Simulation summary

BaAgAlF<sub>6</sub> (P312), pressurized to 3 GPa; DFT-r2SCAN; effective mass of electrons 0.61 m_0
alpha-tungstic oxide (P4/nmm), [100], [001] shear strain component = +4.5%; GLLB-SC (remark: doubtful); effective mass of electrons 0.37 m_0 [measured: unstrained WO3 (P21/c): electron mass = 0.9 m_e (298 K, approximate value)]